Calculated properties

crystal & space group & case & theory & on-site Coulomb repulsion U in the frontier d bands from constrained RPA [eV] & Hund's exchange J$_{H}$ of the frontier d bands from constrained RPA [eV] & correlation strength U/W of the frontier d bands from constrained RPA & energy needed to transfer an electron from one ion to another, normalized by its orbitals' broadening from hopping \\
\hline
β-titanous chloride & P6$_{3}$/mcm, No. 193 & bands: r2scan & constrained RPA (on r2SCAN's bands without spin) & 4.4 & 0.39 & 1.17 & 1.57 \\